Calculated properties

Calculations on an O vacancy with added 2 H near the interface of amorphous SiO2 on amorphous InGaZnO4 (model 2) (0.5 Å into the amorphous SiO2 from interface 2) with HISS (remark: one site in one model; shallow levels aren't counted; the passivant doesn't stay bonded at the defect; includes a wider rearrangement of the stack) yield a stable charge state q at EF = EV (amorphous InGaZnO4) of 4 e and a most stable charge state when EF lies at the CBM of a-InGaZnO4 of 2 e.